DFT results

DFT-r2SCAN run on trigonal LaMgRh₂Ga₂ [P3̄m1] finished: principal component of the electric field gradient at the lanthanum site = -3.59 ×10²¹ V/m², asymmetry parameter η of the La EFG tensor = 0.00, magnitude of CQ(La) = 17.9 MHz, maximum lanthanum nuclear quadrupole resonance (NQR) frequency = 3.84 MHz, principal component of the electric field gradient at the magnesium site = 1.70 ×10²¹ V/m², asymmetry parameter η of the Mg EFG tensor = 0.00